## Ni substituting for Mo at the (112)[1-10] symmetric tilt grain boundary in C11b MoSi2, 1.22 solute atoms per nm²
r2SCAN results
remark: not checked against measurements
segregation energy from the same sort of site in bulk MoSi2 (negative if bound) (most stable site): -0.74 eV